compound & space group & case & functional & remark & result & lab value \\
\hline
Co2Pd3Zn8 & I-43m, no. 217 & - & GGA-PBE & - & a 9.002 angstrom & - \\
CuBS2 & I-42d, no. 122 & +2.4% biaxial strain in the (001) plane & LDA & - & directionally averaged hole effective mass (harmonic mean) 0.617 m₀ & - \\
W2Mo2SeS7 & Cm, no. 8 & - & HSEsol & - & theoretical lowest direct bandgap 1.827 eV & - \\
CuAu-ordered Ga0.5In0.5Sb & P-4m2, no. 115 & - & r²SCAN & - & lowest zone-center optical phonon frequency (negative if imaginary) 42.62 cm^-1 & - \\
NaBi & P4/mmm, no. 123 & - & LDA+SOC & - & DOS within ~0.2 eV of EF 0.316 states/eV per atom; mean carrier speed at the Fermi energy 9.235 10⁵ m/s & - \\
CdZn3S3Se & R3m, no. 160 & - & PBE+D3 & doubtful: it includes the strain energy of another functional's geometry & heat of formation -0.8 eV/atom & - \\
simple cubic antimony & - & started as Pm-3m & vdW-DF & - & theoretical E_gap 0.0 eV & Sb (amorphous): band gap = 0.1 eV \\
L12 Pt3In & Pm-3m & - & GGA-PBE & - & DOS within ~0.2 eV of EF 0.778 states/eV per atom; mean carrier speed at the Fermi energy 3.845 10⁵ m/s; Drude plasma energy ħω_p averaged over directions 4.775 eV; direction-averaged resistivity scaling figure of merit (ρ0λ) 9.803 10⁻¹⁶ Ω m² & - \\